Crystal & Case & Theory & Intramolecular O–H bond length of the adsorbed species [Å] \\
\hline
CH₃CHOH on Cp-precovered Mo(110) (2.3 Cp/nm²) & slab cell with a surface area of 1.75 nm² & rev-vdW-DF2 & 0.98 \\